Formula, Symmetry, System, Functional, Remark, Work function [eV], experiment
CdO, -, "(110) slab, ≈14 Å thick, Cd → Cu substitution at the outermost Cd sites", DFT-PBE, -, 5.49, -
cubic CuCo3, Pm-3m, "(111) face, t_film = 8.2 Å", DFT-PBE, -, 4.92, -
orthorhombic NbZr2CN2, Imm2, "(010) face, t_film = 9.1 Å", DFT (LDA), -, 3.09, -
tetragonal Au2Ti, I4/mmm, "(110) face, t_film = 7.2 Å", DFT (LDA), -, 5.00, -
NiSi, -, "(100) slab, ≈8 Å thick, Si → Ge substitution at the outermost Si sites", DFT-PBE, -, 4.66, -
ZrVSe4, Pc, "(010) surface, 19.0 Å film", DFT-r2SCAN, -, 5.51, -
monoclinic TaTiGe2Si2, C2, "(100) face, t_film = 8.5 Å", DFT-PBEsol, -, 4.38, -
tetragonal Al2NiMn, P4/mmm, "(110) face, t_film = 7.9 Å", DFT-r2SCAN, -, 4.60, -
AlMoB MAB phase, -, "(001) face, t_film = 7.7 Å", DFT-r2SCAN, -, 4.40, -
rhombohedral CrTiC2, R-3m, "(11-20) face, t_film = 5.9 Å", DFT-PBEsol, doubtful, 4.35, -
CrPd3Co2O6, C2/m, "(010) surface, 8.5 Å film", DFT-PBEsol, -, 4.54, -
cubic Ru2Mg3, P4132, "(001) face, t_film = 7.0 Å", DFT-PBEsol, -, 3.88, -
PbSiO4, Pmn21, "(100) surface, 7.5 Å film", DFT (LDA), -, 6.73, -
cubic BiIn, F-43m, "(110) face, t_film = 14.2 Å", optB88-vdW, -, 4.23, -
hcp Rh, -, "(0001) face, t_film = 8.8 Å", DFT-PBEsol, -, 5.39, Rh (Fm-3m): work function 4.98 eV (thermionic emission)
Au, -, "(001) face, t_film = 10.2 Å", DFT-PBEsol, -, 5.17, "work function 5.47 eV (fcc, single crystal, (001) face)"
tetragonal Cu2Co, I4/mmm, "(100) face, t_film = 4.9 Å", DFT-r2SCAN, -, 4.44, -
monoclinic Mo2ZrHfC4, C2/m, "(010) face, t_film = 4.7 Å", DFT-PBE, -, 3.86, -
cubic Ga2RhRu, Fm-3m, "(110) face, t_film = 4.2 Å", DFT-PBEsol, -, 4.84, -
Bi2Te3-type In2Te3, -, "two-dimensional crystal, number of layers: 2", DFT (LDA), -, 5.45, -
hexagonal NiTe, -, "(10-10) face, t_film = 6.9 Å", DFT-PBEsol, -, 4.56, -
MoWS4, -, "Bi_Mo in a sheet, Bi doping level: 16.7%", DFT-PBE, -, 5.51, -
galena (PbS), -, "(110) face, t_film = 10.4 Å", DFT-PBE, -, 4.19, PbS (Fm-3m): work function 4.8 eV
tetragonal BiPb, P4/mmm, "(110) face, t_film = 7.5 Å", DFT-r2SCAN, -, 3.97, -